First-principles data

Compound	Symmetry	Method	Tuned share of exact exchange at short range [%]	Spread of the Wannier function that it's tuned on [Å²]
BaYAuSe3	Cmcm, orthorhombic	an optimally tuned hybrid (PBE-based)	33.6	2.70
CaLuAgTe3	Pnma, orthorhombic	an optimally tuned hybrid (PBE-based)	35.6	3.34
orthorhombic zinc tin nitride	Pna2_1, orthorhombic	an optimally tuned hybrid (PBE-based)	19.3	1.55
BaLu2S4	Pnma, orthorhombic	an optimally tuned hybrid (PBE-based)	34.3	2.52
Tl2HgSnTe4	I-42m, tetragonal	an optimally tuned hybrid (PBE-based)	23.8	4.14
stibiocolumbite (NbSbO4)	-	an optimally tuned hybrid (PBE-based)	21.2	1.15
AgAlO2 (silver aluminate)	Fmmm, orthorhombic	an optimally tuned hybrid (PBE-based)	39.2	0.92
ZrSn2O4	I4/mmm, tetragonal	an optimally tuned hybrid (PBE-based)	30.4	2.67